Simulation summary

Within DFT-r2SCAN, an O atom (bonded to 1 In, 1 Ga and 1 Zn; to 2 In, 1 Ga and 1 Zn without the defect; 2.94 Å from the defect) at an O vacancy holding one H (charge +1; as H on metal; the missing O was bonded to 1 In and 2 Ga; nearest metals Ga at 1.7 Å, In at 2.2 Å, Ga at 2.5 Å, Zn at 3.0 Å and Ga at 3.5 Å) in low-density a-InGaZnO₄ model with ρ = 5.53 g·cm⁻³ (remark: such values missed their lab check; a learned potential made the glass) is found to have a nuclear quadrupole coupling constant C_Q of ¹⁷O of 3.90 MHz and a ηQ of 0.34.